Computed values

a shorted capacitor of wurtzite AlN (0001) between V-ended VN(111) electrodes, 8 cation planes thick, rock-salt VN strained to fit the film, abrupt single-domain model, planes counted from the interface that the polarization points away from by r2SCAN+rVV10 (remark: not checked against measurements; the electrode is strained by up to 5.6%; an electrode reconstructed) => local cation–anion polar displacement normal to the interface at cation plane 1 0.63 Å, local cation–anion polar displacement normal to the interface at cation plane 2 0.61 Å, local cation–anion polar displacement normal to the interface at cation plane 3 0.61 Å, local cation–anion polar displacement normal to the interface at cation plane 4 0.60 Å, local cation–anion polar displacement normal to the interface at cation plane 5 0.61 Å, local cation–anion polar displacement normal to the interface at cation plane 6 0.61 Å
Al(111)/w-Al0.67Sc0.33N(0001)/Al(111) capacitor in short circuit, 8 cation planes thick, ordered alloy with zigzag chains of the rarer cation, fcc Al strained to fit the film, abrupt single-domain model, with 1/3 N added for each outermost cation at its top interface, polarized toward the top interface, planes counted from the interface that the polarization points away from by r2SCAN+rVV10 (remark: not checked against measurements; an electrode reconstructed) => local cation–anion polar displacement normal to the interface at cation plane 1 0.49 Å, local cation–anion polar displacement normal to the interface at cation plane 2 0.51 Å, local cation–anion polar displacement normal to the interface at cation plane 3 0.51 Å, local cation–anion polar displacement normal to the interface at cation plane 4 0.51 Å, local cation–anion polar displacement normal to the interface at cation plane 5 0.50 Å, local cation–anion polar displacement normal to the interface at cation plane 6 0.50 Å
short-circuited TiN(111)/AlN(0001)/TiN(111) capacitor with a wurtzite film and Ti-terminated electrodes, 6 cation monolayers, rocksalt TiN epitaxially strained to the film, atomically sharp interfaces, monodomain, layers counted along P by r2SCAN+rVV10 (remark: not checked against measurements) => local cation–anion polar displacement normal to the interface at cation plane 1 0.58 Å, local cation–anion polar displacement normal to the interface at cation plane 2 0.59 Å, local cation–anion polar displacement normal to the interface at cation plane 3 0.59 Å, local cation–anion polar displacement normal to the interface at cation plane 4 0.60 Å, local cation–anion polar displacement normal to the interface at cation plane 5 0.59 Å, local cation–anion polar displacement normal to the interface at cation plane 6 0.63 Å
short-circuited metal-ferroelectric-metal capacitor of P4mm KNbO3(001) with RuO2-terminated SrRuO3(001) as the metal, 17 cation planes thick, ending in KO, cubic perovskite SrRuO3 strained to fit the film, abrupt single-domain model, planes counted from the interface that the polarization points away from by r2SCAN+rVV10 (remark: not checked against measurements) => local cation–anion polar displacement normal to the interface at cation plane 1 0.02 Å, local cation–anion polar displacement normal to the interface at cation plane 2 0.10 Å, local cation–anion polar displacement normal to the interface at cation plane 3 0.07 Å, local cation–anion polar displacement normal to the interface at cation plane 4 0.11 Å, local cation–anion polar displacement normal to the interface at cation plane 5 0.06 Å, local cation–anion polar displacement normal to the interface at cation plane 6 0.11 Å
shorted ferroelectric capacitor with P4mm BaTiO3(001) meeting the terminal Rh plane of RhAl(001) at both interfaces, 16 cation planes thick, ending in TiO2 below and BaO above, CsCl-type RhAl strained to fit the film, abrupt single-domain model, polarized toward the top interface, planes counted from the interface that the polarization points away from by r2SCAN+rVV10 (remark: not checked against measurements; the electrode is strained by up to 5.7%) => local cation–anion polar displacement normal to the interface at cation plane 1 0.11 Å, local cation–anion polar displacement normal to the interface at cation plane 2 0.12 Å, local cation–anion polar displacement normal to the interface at cation plane 3 0.15 Å, local cation–anion polar displacement normal to the interface at cation plane 4 0.13 Å, local cation–anion polar displacement normal to the interface at cation plane 5 0.15 Å, local cation–anion polar displacement normal to the interface at cation plane 6 0.13 Å
polar Pca2_1 Hf0.5Zr0.5O2(111) slab between the (0001) faces of two ruthenium electrodes shorted together, 6 cation planes thick, ordered alloy, hcp Ru strained to fit the film, abrupt single-domain model, polarization counted from cubic fluorite, polarized from bottom to top, with one added H atom in the top electrode, one per 45 Å², neutral cell, planes counted from the interface that the polarization points away from by r2SCAN+rVV10 (remark: not checked against measurements) => local cation–anion polar displacement normal to the interface at cation plane 1 0.16 Å, local cation–anion polar displacement normal to the interface at cation plane 2 0.19 Å, local cation–anion polar displacement normal to the interface at cation plane 3 0.18 Å, local cation–anion polar displacement normal to the interface at cation plane 4 0.18 Å, local cation–anion polar displacement normal to the interface at cation plane 5 0.18 Å, local cation–anion polar displacement normal to the interface at cation plane 6 0.23 Å
short-circuited RhAl(001)/Al0.67Sc0.33N(0001)/RhAl(001) capacitor with a wurtzite film and Al-terminated electrodes, 8 cation planes thick, ordered alloy with zigzag chains of the rarer cation, CsCl-type RhAl strained to fit the film, abrupt single-domain model, planes counted from the interface that the polarization points away from by r2SCAN+rVV10 (remark: not checked against measurements; the electrode is strained by up to 5.3%) => local cation–anion polar displacement normal to the interface at cation plane 1 0.56 Å, local cation–anion polar displacement normal to the interface at cation plane 2 0.54 Å, local cation–anion polar displacement normal to the interface at cation plane 3 0.54 Å, local cation–anion polar displacement normal to the interface at cation plane 4 0.54 Å, local cation–anion polar displacement normal to the interface at cation plane 5 0.54 Å, local cation–anion polar displacement normal to the interface at cation plane 6 0.54 Å
a shorted capacitor of tetragonal (P4mm) KNbO3 (001) between VN(001) electrodes, 17 cation planes thick, ending in KO, rock-salt VN strained to fit the film, abrupt single-domain model, polarity named as it started, planes counted from the interface that the polarization points away from by r2SCAN+rVV10 (remark: not checked against measurements; the film lost most of its polarization as it relaxed) => local cation–anion polar displacement normal to the interface at cation plane 1 0.50 Å, local cation–anion polar displacement normal to the interface at cation plane 2 0.24 Å, local cation–anion polar displacement normal to the interface at cation plane 3 0.15 Å, local cation–anion polar displacement normal to the interface at cation plane 4 0.19 Å, local cation–anion polar displacement normal to the interface at cation plane 5 0.10 Å, local cation–anion polar displacement normal to the interface at cation plane 6 0.14 Å